Compound, Theory, Result
hexagonal Li3As (0001) with an orthorhombic GeS (100) overlayer, r2SCAN+rVV10, work of separation 0.504 J m-2; closest atomic contact across the interface 2.44 Å; interface dipole Δ 0.851 eV
Pnma Ca3AsN(110) on P-3m1 ZrSe2(0001), r2SCAN+rVV10, work of separation 0.817 J m-2; closest atomic contact across the interface 2.87 Å; interface dipole Δ -2.88 eV
hexagonal Re (10-11) with a tetragonal TiAl3 (112) overlayer, r2SCAN+rVV10, work of separation 5.06 J m-2; closest atomic contact across the interface 2.60 Å; contact potential difference Φ(TiAl3) − Φ(Re) -0.908 eV
Li(110) on N-ended Ta2N(0001) (ε-Fe2N structure), r2SCAN+rVV10, work of separation 2.58 J m-2; work of adhesion Wad (at most 2γ_metal) 1.10 J m-2; wetting angle 0 deg; separation between the metal and substrate slabs 1.17 Å